Relaxed structures from a DFT study of these cases:
- an N vacancy with added 2 H near the interface of pseudomorphic Al0.25Ga0.75N on GaN(0001)
- an N vacancy near the interface of pseudomorphic Al0.25Ga0.75N on GaN(0001)

They can include metastable forms and reference structures, such as a clean host or a free molecule. Learned potentials proposed many of the starting structures, and made any amorphous part.

A periodic cell (Al20Ga140H2N159, net moment 1 μB), relaxed in HSE06:
321
Lattice="12.7344 0 0 0 11.0283 0 0 0 25.7721" pbc="T T T"
N 3.182 1.839 0.664
N 6.364 1.841 0.711
N 9.545 1.838 0.663
N 12.731 1.839 0.709
N 1.586 4.595 0.709
N 4.774 4.594 0.71
N 7.951 4.595 0.709
N 11.139 4.594 0.708
N 3.182 7.355 0.71
N 6.364 7.353 0.667
N 9.545 7.355 0.708
N 12.732 7.353 0.663
N 1.591 10.108 0.707
N 4.771 10.11 0.711
N 7.957 10.108 0.711
N 11.136 10.107 0.707
Ga 1.595 0.921 1.327
Ga 4.767 0.923 1.334
Ga 7.959 0.922 1.333
Ga 11.131 0.92 1.327
Ga 3.18 3.671 1.331
Ga 6.362 3.677 1.347
Ga 9.543 3.67 1.328
Ga 12.729 3.676 1.341
Ga 1.584 6.437 1.33
Ga 4.778 6.436 1.332
Ga 7.95 6.436 1.334
Ga 11.142 6.438 1.325
Ga 3.181 9.192 1.343
Ga 6.364 9.185 1.335
Ga 9.546 9.19 1.345
Ga 12.731 9.186 1.328
N 1.592 0.918 3.283
N 4.767 0.922 3.292
N 7.951 0.919 3.29
N 11.128 0.916 3.281
N 3.176 3.675 3.288
N 6.357 3.676 3.3
N 9.536 3.672 3.282
N 12.724 3.675 3.293
N 1.584 6.437 3.287
N 4.774 6.433 3.289
N 7.95 6.433 3.291
N 11.135 6.438 3.279
N 3.18 9.193 3.295
N 6.361 9.188 3.292
N 9.543 9.188 3.297
N 12.728 9.191 3.284
Ga 3.177 1.84 3.929
Ga 6.36 1.838 3.93
Ga 9.542 1.838 3.926
Ga 12.726 1.827 3.906
Ga 1.585 4.596 3.916
Ga 4.766 4.596 3.929
Ga 7.949 4.595 3.928
Ga 11.125 4.599 3.907
Ga 3.183 7.354 3.918
Ga 6.362 7.352 3.933
Ga 9.543 7.35 3.927
Ga 12.723 7.355 3.918
Ga 1.585 10.109 3.923
Ga 4.772 10.112 3.927
Ga 7.952 10.109 3.928
Ga 11.136 10.107 3.923
N 3.174 1.843 5.887
N 6.358 1.84 5.886
N 9.539 1.837 5.88
N 12.722 1.815 5.854
N 1.574 4.598 5.876
N 4.759 4.595 5.89
N 7.943 4.594 5.885
N 11.113 4.601 5.856
N 9.543 7.348 5.884
N 3.187 7.359 5.872
N 6.36 7.352 5.889
N 12.719 7.357 5.871
N 1.585 10.107 5.879
N 4.772 10.115 5.884
N 7.952 10.108 5.885
N 11.133 10.102 5.879
Ga 1.582 0.917 6.513
Ga 4.767 0.924 6.523
Ga 7.949 0.918 6.521
Ga 11.128 0.91 6.509
Ga 3.165 3.681 6.519
Ga 6.352 3.677 6.528
Ga 9.535 3.675 6.517
Ga 12.694 3.657 6.451
Ga 4.769 6.433 6.525
Ga 7.952 6.431 6.523
Ga 11.136 6.429 6.517
Ga 1.585 6.452 6.48
Ga 3.179 9.196 6.516
Ga 6.36 9.191 6.523
Ga 9.542 9.185 6.52
Ga 12.727 9.191 6.519
N 12.663 3.63 8.375
N 1.594 6.469 8.431
N 1.586 0.919 8.468
N 4.762 0.934 8.479
N 7.946 0.915 8.477
N 11.121 0.9 8.462
N 3.134 3.696 8.5
N 6.342 3.68 8.486
N 9.53 3.671 8.474
N 4.771 6.431 8.482
N 7.956 6.43 8.479
N 11.148 6.422 8.478
N 3.184 9.204 8.472
N 6.361 9.191 8.479
N 9.544 9.178 8.479
N 12.732 9.189 8.478
Ga 1.488 4.615 8.954
Ga 3.166 1.849 9.12
Ga 6.36 1.841 9.119
Ga 9.541 1.831 9.107
Ga 12.713 1.819 9.082
Ga 4.747 4.598 9.138
Ga 7.946 4.593 9.117
Ga 11.132 4.577 9.11
Ga 0.005 7.349 9.111
Ga 9.554 7.339 9.116
Ga 3.19 7.367 9.106
Ga 6.366 7.351 9.117
Ga 1.589 10.113 9.115
Ga 4.776 10.122 9.113
Ga 7.956 10.105 9.116
Ga 11.136 10.099 9.111
H 0.954 4.535 10.505
N 12.708 1.762 11.037
N 3.193 1.84 11.073
N 6.381 1.841 11.077
N 9.55 1.826 11.063
N 4.779 4.584 11.093
N 7.973 4.592 11.074
N 11.156 4.564 11.073
N 0.041 7.335 11.073
N 6.386 7.347 11.071
N 9.577 7.328 11.075
N 3.257 7.44 11.058
N 1.6 10.117 11.075
N 4.811 10.139 11.07
N 7.969 10.101 11.074
N 11.144 10.081 11.069
H 2.293 5.059 11.608
Ga 1.594 0.931 11.713
Ga 4.794 0.933 11.72
Ga 7.965 0.913 11.713
Ga 11.124 0.888 11.707
Ga 0.026 3.581 11.682
Ga 6.382 3.679 11.707
Ga 9.56 3.662 11.711
Ga 4.79 6.433 11.715
Ga 7.975 6.427 11.713
Ga 11.177 6.404 11.712
Ga 0.01 9.192 11.713
Ga 3.219 9.249 11.705
Ga 6.379 9.184 11.712
Ga 9.557 9.168 11.701
Ga 3.205 3.641 11.827
Ga 1.688 6.58 11.76
N 0.014 3.683 13.643
N 1.634 0.94 13.678
N 4.759 0.939 13.682
N 7.999 0.935 13.675
N 11.122 0.936 13.67
N 9.563 3.639 13.673
N 6.386 3.679 13.657
N 7.942 6.449 13.675
N 1.574 6.485 13.71
N 4.817 6.453 13.68
N 11.187 6.451 13.674
N 0.009 9.16 13.674
N 3.199 9.204 13.656
N 6.378 9.156 13.674
N 9.56 9.188 13.65
N 3.229 3.627 13.768
Ga 0.012 1.841 14.291
Al 3.199 1.823 14.311
Ga 6.38 1.843 14.298
Al 9.561 1.838 14.276
Ga 1.611 4.602 14.284
Ga 4.811 4.603 14.322
Ga 7.975 4.594 14.294
Ga 11.156 4.595 14.288
Al 0.003 7.362 14.292
Ga 3.209 7.371 14.312
Al 6.381 7.354 14.278
Ga 9.563 7.352 14.29
Ga 1.603 10.112 14.294
Ga 4.792 10.113 14.299
Ga 7.972 10.108 14.291
Ga 11.148 10.11 14.291
N 3.193 1.829 16.198
N 9.56 1.839 16.172
N 0.009 1.875 16.248
N 1.57 4.583 16.247
N 11.182 4.58 16.247
N 0.004 7.357 16.183
N 6.379 7.354 16.174
N 9.56 7.388 16.247
N 7.999 10.093 16.248
N 11.12 10.094 16.248
N 6.378 1.875 16.254
N 4.825 4.585 16.272
N 7.941 4.579 16.251
N 3.198 7.393 16.262
N 1.63 10.092 16.252
N 4.757 10.093 16.254
Al 0.01 3.68 16.845
Ga 3.193 3.67 16.85
Al 9.559 9.191 16.847
Ga 1.604 0.921 16.861
Ga 4.782 0.922 16.863
Ga 7.976 0.924 16.852
Ga 11.143 0.925 16.851
Al 6.382 3.677 16.858
Ga 9.562 3.669 16.852
Ga 1.593 6.441 16.852
Ga 4.797 6.444 16.864
Ga 7.962 6.438 16.852
Ga 11.156 6.438 16.855
Ga 0.007 9.185 16.856
Al 3.193 9.196 16.855
Ga 6.379 9.183 16.854
N 0.006 3.678 18.738
N 6.377 3.676 18.747
N 3.19 9.194 18.745
N 9.557 9.191 18.739
N 1.628 0.939 18.815
N 4.752 0.938 18.817
N 7.999 0.938 18.809
N 11.116 0.939 18.808
N 3.19 3.641 18.809
N 9.558 3.639 18.809
N 1.566 6.454 18.81
N 4.816 6.456 18.818
N 7.933 6.453 18.809
N 11.181 6.453 18.811
N 0.006 9.155 18.812
N 6.374 9.154 18.811
Ga 0.005 1.848 19.413
Al 3.19 1.84 19.412
Ga 6.376 1.846 19.417
Al 9.557 1.839 19.411
Ga 1.592 4.593 19.411
Ga 4.789 4.592 19.413
Ga 7.961 4.593 19.414
Ga 11.156 4.592 19.412
Al 0.006 7.353 19.411
Ga 3.189 7.363 19.415
Al 6.375 7.354 19.415
Ga 9.557 7.361 19.413
Ga 1.604 10.107 19.417
Ga 4.776 10.106 19.417
Ga 7.973 10.107 19.413
Ga 11.141 10.107 19.412
N 3.187 1.839 21.301
N 9.554 1.839 21.3
N 0.003 7.353 21.3
N 6.372 7.354 21.303
N 0.003 1.877 21.37
N 6.372 1.876 21.373
N 1.562 4.578 21.369
N 4.811 4.578 21.371
N 7.931 4.578 21.371
N 11.178 4.577 21.37
N 3.187 7.391 21.372
N 9.554 7.391 21.37
N 1.627 10.092 21.373
N 4.747 10.091 21.373
N 7.995 10.092 21.37
N 11.113 10.092 21.37
Ga 1.602 0.925 21.972
Ga 4.771 0.924 21.973
Ga 7.97 0.924 21.973
Ga 11.138 0.924 21.972
Al 0.003 3.678 21.973
Ga 3.186 3.669 21.972
Al 6.37 3.677 21.974
Ga 9.554 3.668 21.972
Ga 1.587 6.438 21.972
Ga 4.786 6.439 21.973
Ga 7.955 6.439 21.973
Ga 11.153 6.439 21.971
Ga 0.002 9.182 21.972
Al 3.187 9.191 21.975
Ga 6.371 9.183 21.974
Al 9.553 9.191 21.973
N 1.626 0.94 23.928
N 4.741 0.94 23.929
N 7.992 0.939 23.929
N 11.108 0.939 23.928
N 3.183 3.638 23.928
N 9.55 3.637 23.928
N 0 3.677 23.866
N 6.367 3.677 23.866
N 1.558 6.454 23.928
N 4.81 6.454 23.929
N 7.924 6.454 23.928
N 11.176 6.454 23.928
N 0 9.151 23.927
N 3.184 9.191 23.867
N 6.367 9.152 23.93
N 9.55 9.191 23.865
Ga -0.001 1.843 24.528
Al 3.184 1.839 24.538
Ga 6.367 1.844 24.53
Al 9.549 1.838 24.537
Ga 1.587 4.593 24.528
Ga 4.779 4.593 24.529
Ga 7.953 4.594 24.529
Ga 11.146 4.593 24.527
Al 0 7.353 24.537
Ga 3.184 7.358 24.529
Al 6.367 7.353 24.54
Ga 9.549 7.358 24.528
Ga 1.596 10.107 24.527
Ga 4.771 10.108 24.53
Ga 7.963 10.107 24.53
Ga 11.137 10.107 24.527

A periodic cell (Al20Ga140H2N159, charge -1), relaxed in HSE06:
321
Lattice="12.7344 0 0 0 11.0283 0 0 0 25.7721" pbc="T T T"
N -0.001 1.833 0.706
N 3.183 1.831 0.662
N 6.366 1.833 0.707
N 9.55 1.831 0.662
N 1.589 4.588 0.707
N 4.776 4.588 0.708
N 7.956 4.588 0.707
N 11.144 4.588 0.708
N 0 7.345 0.663
N 3.182 7.347 0.708
N 6.365 7.345 0.665
N 9.55 7.347 0.709
N 1.593 10.098 0.709
N 4.771 10.099 0.709
N 7.96 10.101 0.709
N 11.141 10.099 0.709
Ga 1.596 0.912 1.332
Ga 4.769 0.913 1.334
Ga 7.963 0.914 1.334
Ga 11.136 0.913 1.333
Ga -0.001 3.669 1.347
Ga 3.182 3.663 1.334
Ga 6.366 3.669 1.346
Ga 9.55 3.663 1.332
Ga 1.586 6.428 1.337
Ga 4.777 6.43 1.339
Ga 7.953 6.429 1.335
Ga 11.148 6.43 1.337
Ga 0 9.174 1.339
Ga 6.366 9.177 1.337
Ga 9.55 9.182 1.349
Ga 3.182 9.18 1.353
N 1.593 0.904 3.283
N 4.772 0.905 3.286
N 7.959 0.907 3.287
N 11.137 0.904 3.285
N 3.182 3.661 3.286
N 6.365 3.664 3.294
N 9.548 3.662 3.284
N 12.732 3.663 3.294
N 1.588 6.421 3.289
N 4.772 6.426 3.293
N 7.955 6.424 3.289
N 11.146 6.426 3.291
N -0.001 9.171 3.295
N 3.181 9.172 3.303
N 6.365 9.176 3.291
N 9.549 9.178 3.298
Ga 3.181 1.823 3.929
Ga 6.365 1.824 3.928
Ga 9.55 1.825 3.93
Ga 12.733 1.821 3.923
Ga 1.591 4.583 3.933
Ga 4.773 4.585 3.93
Ga 7.958 4.585 3.928
Ga 11.139 4.585 3.927
Ga 3.175 7.333 3.95
Ga 6.364 7.34 3.938
Ga 9.55 7.339 3.934
Ga 1.589 10.096 3.935
Ga 4.773 10.095 3.935
Ga 7.956 10.097 3.933
Ga 11.143 10.095 3.933
Ga 0.005 7.335 3.952
N 3.182 1.815 5.873
N 6.364 1.821 5.879
N 9.549 1.821 5.879
N 12.732 1.812 5.868
N 1.589 4.571 5.877
N 4.775 4.584 5.876
N 7.956 4.583 5.877
N 11.134 4.585 5.872
N 0.012 7.325 5.907
N 3.166 7.324 5.906
N 6.363 7.338 5.888
N 9.55 7.337 5.886
N 1.59 10.091 5.885
N 4.771 10.088 5.886
N 7.956 10.094 5.885
N 11.143 10.088 5.884
Ga 1.589 0.903 6.523
Ga 4.772 0.902 6.524
Ga 7.956 0.904 6.524
Ga 11.142 0.901 6.521
Ga 3.182 3.656 6.519
Ga 6.365 3.661 6.518
Ga 9.547 3.662 6.517
Ga 12.727 3.653 6.51
Ga 4.769 6.418 6.534
Ga 7.957 6.419 6.528
Ga 11.143 6.418 6.532
Ga 0.002 9.17 6.534
Ga 3.176 9.168 6.535
Ga 6.364 9.175 6.53
Ga 9.549 9.174 6.529
Ga 1.589 6.378 6.591
N 3.211 3.637 8.443
N 12.69 3.63 8.431
N 1.59 0.906 8.473
N 4.781 0.895 8.473
N 7.956 0.902 8.475
N 11.131 0.893 8.469
N 6.374 3.66 8.466
N 9.536 3.66 8.461
N 4.768 6.424 8.484
N 7.957 6.423 8.48
N 11.144 6.425 8.481
N 0.003 9.173 8.482
N 3.175 9.169 8.486
N 6.366 9.175 8.481
N 9.547 9.174 8.482
N 1.587 6.335 8.565
Ga 3.191 1.823 9.112
Ga 6.366 1.825 9.113
Ga 9.548 1.827 9.108
Ga 12.721 1.818 9.11
Ga 4.776 4.577 9.103
Ga 7.957 4.583 9.115
Ga 11.132 4.578 9.098
Ga 0.015 7.329 9.142
Ga 3.161 7.322 9.144
Ga 6.36 7.337 9.124
Ga 9.553 7.336 9.126
Ga 1.589 10.103 9.125
Ga 4.773 10.092 9.12
Ga 7.956 10.096 9.12
Ga 11.142 10.093 9.12
Ga 1.577 4.409 9.29
N 4.839 4.596 11.045
N 11.081 4.598 11.041
N 3.208 1.835 11.065
N 6.38 1.837 11.07
N 9.537 1.842 11.062
N 12.711 1.824 11.064
N 7.964 4.602 11.069
N 9.555 7.35 11.081
N 3.193 7.433 11.087
N 6.362 7.352 11.076
N 12.716 7.455 11.079
N 1.591 10.149 11.082
N 4.798 10.132 11.075
N 7.956 10.106 11.077
N 11.12 10.137 11.074
Ga 0.034 3.727 11.586
Ga 3.178 3.718 11.637
Ga 4.788 0.935 11.714
Ga 7.962 0.917 11.709
Ga 11.126 0.939 11.712
Ga 1.594 0.963 11.704
Ga 6.385 3.678 11.693
Ga 9.542 3.678 11.702
H 0.638 5.257 11.705
Ga 4.748 6.429 11.706
Ga 7.957 6.435 11.706
Ga 11.177 6.432 11.702
Ga 3.195 9.248 11.707
Ga 6.366 9.185 11.713
Ga 9.551 9.187 11.701
Ga 12.718 9.256 11.719
H 2.529 5.212 11.75
Ga 1.583 6.6 11.862
N 0.022 3.679 13.609
N 6.374 3.687 13.649
N 7.992 0.945 13.675
N 1.626 0.951 13.672
N 4.755 0.951 13.679
N 11.109 0.956 13.677
N 3.184 3.638 13.664
N 9.556 3.654 13.671
N 4.803 6.463 13.676
N 7.932 6.46 13.673
N 11.185 6.467 13.675
N 3.193 9.225 13.662
N 6.369 9.164 13.679
N 9.552 9.2 13.655
N 12.727 9.193 13.688
N 1.567 6.55 13.816
Ga 0.008 1.865 14.269
Al 3.185 1.854 14.267
Ga 6.372 1.855 14.286
Al 9.552 1.854 14.272
Ga 1.598 4.631 14.252
Ga 4.767 4.599 14.269
Ga 7.963 4.604 14.284
Ga 11.171 4.6 14.257
Ga 3.211 7.398 14.329
Al 6.369 7.357 14.27
Ga 9.557 7.359 14.281
Al 12.717 7.399 14.318
Ga 1.595 10.131 14.293
Ga 4.783 10.13 14.293
Ga 7.963 10.117 14.287
Ga 11.135 10.134 14.293
N 3.187 1.848 16.172
N 0.002 1.886 16.241
N 6.372 1.885 16.248
N 9.55 1.851 16.171
N 1.564 4.594 16.237
N 4.808 4.589 16.241
N 7.932 4.589 16.246
N 11.179 4.589 16.233
N 6.37 7.362 16.171
N 9.55 7.398 16.246
N 12.718 7.379 16.208
N 7.991 10.102 16.249
N 3.202 7.411 16.283
N 1.624 10.106 16.256
N 4.751 10.107 16.255
N 11.109 10.11 16.254
Ga 1.6 0.939 16.843
Ga 4.771 0.939 16.846
Ga 7.968 0.934 16.845
Ga 11.138 0.941 16.843
Al 0.006 3.691 16.831
Ga 3.182 3.683 16.834
Al 6.368 3.688 16.838
Ga 9.557 3.682 16.837
Ga 7.954 6.448 16.843
Ga 11.144 6.444 16.85
Ga 1.586 6.454 16.833
Ga 6.369 9.191 16.847
Al 9.552 9.2 16.843
Ga 4.79 6.444 16.852
Al 3.188 9.211 16.857
Ga 12.732 9.206 16.86
N 0.001 3.686 18.732
N 6.369 3.684 18.735
N 3.185 9.204 18.75
N 9.552 9.197 18.739
N 1.625 0.949 18.807
N 4.745 0.947 18.809
N 7.993 0.945 18.807
N 11.111 0.948 18.806
N 3.185 3.647 18.802
N 9.553 3.647 18.802
N 1.56 6.462 18.804
N 4.812 6.458 18.813
N 7.928 6.46 18.806
N 11.172 6.457 18.811
N 0 9.167 18.818
N 6.369 9.159 18.809
Al 3.185 1.848 19.404
Al 9.552 1.847 19.404
Ga 0.001 1.857 19.404
Ga 6.369 1.854 19.406
Ga 1.587 4.601 19.4
Ga 4.782 4.597 19.405
Ga 7.954 4.598 19.403
Ga 11.151 4.597 19.405
Al 0.001 7.36 19.403
Ga 3.184 7.367 19.403
Al 6.369 7.359 19.409
Ga 9.551 7.366 19.408
Ga 1.599 10.118 19.412
Ga 4.772 10.115 19.41
Ga 7.967 10.112 19.407
Ga 11.135 10.116 19.409
N 3.184 1.842 21.297
N 9.551 1.842 21.296
N 0 7.356 21.296
N 6.369 7.356 21.3
N 0.001 1.879 21.366
N 6.368 1.879 21.367
N 1.56 4.58 21.364
N 4.808 4.579 21.367
N 7.927 4.58 21.366
N 11.176 4.579 21.367
N 3.184 7.393 21.366
N 9.551 7.393 21.369
N 1.625 10.096 21.372
N 4.745 10.095 21.37
N 7.992 10.094 21.368
N 11.109 10.095 21.369
Ga 1.6 0.928 21.969
Ga 4.768 0.927 21.969
Ga 7.967 0.926 21.968
Ga 11.136 0.927 21.968
Al 0.001 3.679 21.968
Ga 3.183 3.671 21.967
Al 6.368 3.679 21.969
Ga 9.551 3.671 21.968
Ga 1.585 6.44 21.966
Ga 4.783 6.44 21.967
Ga 7.952 6.44 21.969
Ga 11.151 6.44 21.967
Ga 0 9.184 21.968
Al 3.184 9.193 21.97
Ga 6.368 9.184 21.971
Al 9.551 9.193 21.971
N 1.626 0.937 23.927
N 4.741 0.937 23.926
N 7.993 0.937 23.925
N 11.108 0.937 23.926
N 3.183 3.635 23.925
N 9.55 3.635 23.925
N 0 3.675 23.862
N 6.367 3.675 23.863
N 1.557 6.451 23.924
N 4.809 6.451 23.925
N 7.924 6.451 23.927
N 11.177 6.451 23.925
N 0 9.148 23.925
N 6.367 9.149 23.928
N 3.183 9.188 23.864
N 9.55 9.188 23.865
Ga 0 1.841 24.528
Al 3.183 1.836 24.537
Ga 6.367 1.841 24.528
Al 9.55 1.836 24.537
Ga 1.587 4.591 24.528
Ga 4.779 4.591 24.528
Ga 7.954 4.59 24.528
Ga 11.147 4.591 24.528
Al 0 7.35 24.537
Al 6.366 7.349 24.539
Ga 3.183 7.355 24.529
Ga 9.551 7.355 24.529
Ga 1.596 10.103 24.529
Ga 4.77 10.104 24.53
Ga 7.963 10.104 24.529
Ga 11.139 10.104 24.529

A periodic cell (Al20Ga140H2N159, charge -1), relaxed in HSE06:
321
Lattice="12.7344 0 0 0 11.0283 0 0 0 25.7721" pbc="T T T"
N 3.182 1.839 0.659
N 6.364 1.841 0.707
N 9.546 1.837 0.659
N 12.731 1.838 0.704
N 1.587 4.594 0.703
N 4.775 4.594 0.704
N 7.952 4.594 0.705
N 11.14 4.593 0.703
N 3.183 7.355 0.704
N 6.366 7.353 0.662
N 9.547 7.354 0.703
N 12.732 7.353 0.657
N 1.592 10.108 0.701
N 4.773 10.11 0.705
N 7.958 10.108 0.707
N 11.137 10.106 0.703
Ga 1.596 0.921 1.327
Ga 4.768 0.923 1.333
Ga 7.96 0.921 1.333
Ga 11.132 0.919 1.327
Ga 3.181 3.671 1.329
Ga 6.363 3.676 1.347
Ga 9.545 3.669 1.327
Ga 12.731 3.675 1.34
Ga 1.585 6.437 1.327
Ga 4.78 6.435 1.33
Ga 7.952 6.436 1.333
Ga 11.144 6.437 1.324
Ga 3.182 9.193 1.341
Ga 6.365 9.185 1.333
Ga 9.548 9.189 1.345
Ga 12.732 9.186 1.327
N 1.595 0.919 3.279
N 4.768 0.924 3.287
N 7.954 0.919 3.287
N 11.131 0.915 3.279
N 3.18 3.675 3.282
N 6.361 3.677 3.296
N 9.541 3.671 3.279
N 12.727 3.674 3.288
N 1.588 6.438 3.28
N 4.779 6.433 3.283
N 7.955 6.434 3.287
N 11.139 6.436 3.275
N 3.183 9.196 3.289
N 6.364 9.189 3.287
N 9.546 9.187 3.295
N 12.732 9.192 3.278
Ga 3.178 1.842 3.934
Ga 6.362 1.838 3.932
Ga 9.545 1.837 3.929
Ga 12.729 1.826 3.91
Ga 1.588 4.596 3.917
Ga 4.768 4.596 3.931
Ga 7.954 4.595 3.93
Ga 11.13 4.598 3.912
Ga 9.549 7.349 3.931
Ga 3.188 7.357 3.915
Ga 6.366 7.353 3.933
Ga 12.727 7.356 3.918
Ga 1.588 10.11 3.927
Ga 4.774 10.115 3.93
Ga 7.955 10.109 3.931
Ga 11.14 10.105 3.927
N 3.175 1.85 5.887
N 6.362 1.84 5.883
N 9.543 1.836 5.878
N 12.726 1.812 5.852
N 1.577 4.599 5.867
N 4.763 4.596 5.885
N 7.95 4.594 5.882
N 11.121 4.599 5.856
N 9.553 7.345 5.883
N 3.197 7.365 5.858
N 6.37 7.356 5.883
N 12.725 7.358 5.863
N 1.589 10.11 5.878
N 4.777 10.121 5.881
N 7.958 10.108 5.883
N 11.139 10.098 5.878
Ga 1.587 0.92 6.526
Ga 4.766 0.93 6.534
Ga 7.952 0.918 6.526
Ga 11.132 0.907 6.515
Ga 3.164 3.689 6.534
Ga 6.357 3.678 6.528
Ga 9.543 3.674 6.524
Ga 12.705 3.654 6.462
Ga 4.776 6.438 6.522
Ga 7.96 6.431 6.527
Ga 11.149 6.427 6.527
Ga 1.596 6.457 6.477
Ga 0 9.187 6.531
Ga 3.185 9.199 6.52
Ga 6.364 9.195 6.527
Ga 9.549 9.182 6.526
N 12.676 3.618 8.379
N 1.618 6.488 8.4
N 1.591 0.926 8.475
N 4.759 0.947 8.482
N 7.948 0.914 8.477
N 11.118 0.887 8.461
N 3.135 3.718 8.504
N 6.352 3.681 8.477
N 9.54 3.667 8.476
N 4.789 6.442 8.466
N 7.968 6.429 8.479
N 11.168 6.416 8.482
N 0.008 9.182 8.483
N 3.192 9.215 8.466
N 6.364 9.199 8.478
N 9.549 9.171 8.479
Ga 1.491 4.646 8.992
Ga 6.36 1.845 9.124
Ga 9.544 1.826 9.115
Ga 12.708 1.809 9.095
Ga 4.761 4.612 9.138
Ga 7.953 4.59 9.121
Ga 11.151 4.569 9.115
Ga 0.038 7.335 9.144
Ga 9.571 7.33 9.123
Ga 3.204 7.375 9.108
Ga 6.377 7.357 9.119
Ga 1.597 10.118 9.125
Ga 4.776 10.135 9.125
Ga 7.962 10.103 9.12
Ga 11.146 10.084 9.121
Ga 3.165 1.876 9.154
H 0.829 4.885 10.417
N 12.65 1.701 11.038
N 3.285 7.447 11.043
N 6.382 1.842 11.078
N 9.543 1.811 11.07
N 3.189 1.924 11.091
N 4.858 4.623 11.07
N 7.984 4.589 11.075
N 11.135 4.552 11.079
N 0.111 7.286 11.093
N 9.597 7.309 11.078
N 6.417 7.37 11.069
N 11.153 10.03 11.074
N 1.607 10.132 11.078
N 7.978 10.099 11.076
N 4.805 10.164 11.078
H 1.467 3.529 11.615
Ga 11.101 0.829 11.711
Ga 7.954 0.907 11.714
Ga 1.599 0.967 11.7
Ga 4.758 0.979 11.712
Ga 12.632 3.514 11.727
Ga 9.545 3.65 11.719
Ga 6.388 3.678 11.707
Ga 1.837 6.265 11.7
Ga 7.987 6.423 11.712
Ga 11.223 6.402 11.71
Ga 4.815 6.456 11.7
Ga 0.05 9.137 11.709
Ga 9.559 9.145 11.701
Ga 3.21 9.235 11.698
Ga 6.373 9.203 11.709
Ga 3.13 3.928 11.79
N 1.62 0.947 13.675
N 4.749 0.943 13.681
N 7.988 0.931 13.679
N 11.103 0.916 13.678
N 9.546 3.631 13.683
N 6.376 3.677 13.661
N 12.695 3.665 13.69
N 7.939 6.446 13.678
N 11.184 6.443 13.679
N 1.574 6.461 13.719
N 4.822 6.459 13.676
N 0.008 9.152 13.677
N 3.194 9.2 13.654
N 6.373 9.158 13.675
N 9.552 9.178 13.653
N 3.212 3.646 13.758
Al 3.187 1.846 14.278
Ga 6.367 1.842 14.291
Al 9.55 1.829 14.278
Ga 12.728 1.827 14.299
Ga 1.589 4.594 14.283
Ga 4.79 4.605 14.307
Ga 7.96 4.591 14.293
Ga 11.132 4.594 14.307
Al 0.018 7.347 14.271
Ga 9.564 7.343 14.286
Ga 3.192 7.357 14.289
Al 6.377 7.354 14.272
Ga 1.599 10.114 14.279
Ga 4.78 10.116 14.285
Ga 7.966 10.104 14.288
Ga 11.148 10.092 14.287
N 3.184 1.829 16.185
N 9.552 1.835 16.177
N 6.375 7.354 16.174
N 9.554 7.384 16.25
N 12.731 7.353 16.18
N 1.625 10.091 16.247
N 7.994 10.09 16.25
N 6.37 1.873 16.254
N 12.731 1.864 16.26
N 1.555 4.573 16.26
N 4.817 4.584 16.269
N 7.931 4.576 16.255
N 11.165 4.578 16.266
N 3.194 7.39 16.257
N 4.752 10.093 16.25
N 11.114 10.086 16.25
Ga 1.6 0.919 16.849
Ga 4.769 0.922 16.849
Ga 7.966 0.921 16.848
Ga 11.134 0.916 16.849
Ga 3.184 3.668 16.836
Al 12.732 3.673 16.844
Ga 1.588 6.436 16.836
Ga 7.956 6.436 16.847
Ga 0.004 9.179 16.845
Al 3.187 9.191 16.841
Ga 6.37 9.182 16.846
Al 9.553 9.186 16.843
Al 6.37 3.676 16.851
Ga 9.549 3.665 16.854
Ga 4.789 6.442 16.852
Ga 11.152 6.438 16.852
N 6.37 3.674 18.745
N 12.732 3.673 18.742
N 3.185 9.192 18.739
N 9.551 9.188 18.739
N 1.624 0.936 18.812
N 4.745 0.937 18.811
N 7.992 0.935 18.809
N 11.108 0.934 18.811
N 3.185 3.638 18.806
N 9.549 3.635 18.814
N 1.561 6.452 18.805
N 4.811 6.454 18.814
N 7.928 6.451 18.81
N 11.175 6.451 18.814
N 0.001 9.152 18.809
N 6.369 9.152 18.808
Ga -0.001 1.843 19.406
Al 3.184 1.839 19.404
Ga 6.368 1.844 19.408
Al 9.55 1.835 19.409
Ga 1.586 4.591 19.4
Ga 4.781 4.591 19.404
Ga 7.953 4.591 19.41
Ga 11.149 4.59 19.407
Al 0.003 7.351 19.404
Ga 3.184 7.36 19.403
Al 6.369 7.352 19.408
Ga 9.552 7.358 19.408
Ga 1.599 10.105 19.407
Ga 4.77 10.105 19.406
Ga 7.967 10.104 19.406
Ga 11.137 10.102 19.407
N 3.184 1.838 21.297
N 9.55 1.836 21.3
N 0 7.351 21.297
N 6.368 7.352 21.299
N -0.001 1.874 21.368
N 6.367 1.874 21.369
N 1.559 4.576 21.364
N 4.808 4.576 21.367
N 7.926 4.576 21.37
N 11.174 4.575 21.368
N 3.184 7.389 21.366
N 9.55 7.389 21.369
N 1.624 10.09 21.368
N 4.744 10.09 21.368
N 7.991 10.09 21.367
N 11.11 10.089 21.367
Ga 1.599 0.923 21.965
Ga 4.767 0.923 21.966
Ga 7.965 0.922 21.968
Ga 11.135 0.922 21.967
Al 0 3.675 21.966
Ga 3.183 3.668 21.964
Al 6.366 3.675 21.968
Ga 9.55 3.667 21.968
Ga 1.585 6.436 21.964
Ga 4.782 6.437 21.965
Ga 7.951 6.437 21.968
Ga 11.15 6.437 21.966
Ga 0 9.181 21.965
Al 3.184 9.189 21.968
Ga 6.367 9.181 21.968
Al 9.55 9.189 21.969
N 1.625 0.939 23.923
N 4.74 0.939 23.924
N 7.991 0.938 23.925
N 11.106 0.938 23.924
N 3.182 3.636 23.923
N 9.548 3.636 23.925
N 6.365 3.675 23.862
N 12.733 3.675 23.861
N 1.557 6.452 23.923
N 4.809 6.453 23.924
N 7.923 6.452 23.925
N 11.175 6.453 23.924
N 3.183 9.19 23.861
N 6.366 9.15 23.925
N 9.548 9.19 23.862
N 12.733 9.15 23.923
Al 3.183 1.838 24.533
Ga 6.365 1.843 24.527
Al 9.548 1.837 24.534
Ga 12.733 1.842 24.524
Ga 1.586 4.592 24.523
Ga 4.778 4.592 24.524
Ga 7.952 4.592 24.526
Ga 11.145 4.592 24.523
Al -0.001 7.352 24.532
Ga 3.183 7.357 24.524
Al 6.366 7.352 24.535
Ga 9.549 7.357 24.525
Ga 1.595 10.107 24.522
Ga 4.77 10.107 24.526
Ga 7.962 10.106 24.527
Ga 11.136 10.105 24.524
